| compound | system | method | remark | ionisation energy [eV] |
|---|---|---|---|---|
| SiP | sheet, two layers, turned 180°, P over a hollow | HSEsol | - | 6.00 |
| PbAt₂ | nanosheet, 2L, θ = 0°, At aligned over a deeper At atom | rVV10 | - | 5.88 |
| BSe | sheet, two layers, parallel, Se over B | N12-SX | - | 5.86 |
| germanium phosphide | nanosheet, 2L, θ = 0°, P aligned over a deeper P atom | HLE17 | - | 6.63 |
| NbS₂H | nanosheet, bilayer, parallel stacking, S over S | TASK | - | 6.75 |
| Te₂As₂S | nanosheet, parallel-stacked bilayer, Te on top of As | r2SCAN+D3(BJ) | - | 4.93 |
| SrH₂S₂ | nanosheet, parallel-stacked bilayer, H on top of Sr | HSE12s | - | 6.01 |
| MgSnSi2O6 | sheet, two layers, parallel, Sn over Mg | rev-vdW-DF2 | doubtful | 3.21 |
| Te₂Se | nanosheet, bilayer, 180° twist, Te on top of Te | r2SCAN+D3(BJ) | doubtful | 5.85 |
| silicon disulfide | nanosheet, 2L, θ = 0°, S aligned over a deeper S atom | HSE12s | - | 7.08 |
| Ca₂In₂S₅ | nanosheet, bilayer, 180° twist, S on top of S | TASK | - | 6.02 |
| SnHgSe₂ | nanosheet, 2L, θ = 0°, Se-over-hollow registry | rVV10 | doubtful | 4.65 |
| neptunyl fluoride | nanosheet, bilayer, parallel stacking, O over O | PBEsol+U+SOC | - | 9.34 |
| scandium(III) selenide | nanosheet, 2L, θ = 0°, Se aligned over a deeper Se atom | rev-vdW-DF2 | - | 6.38 |
| Po₃Bi₂ | nanosheet, 2L, θ = 0°, Po aligned over a deeper Po atom | r2SCAN+D3(BJ) | - | 4.82 |
| VSe2H | sheet | r2SCAN meta-GGA | - | 6.07 |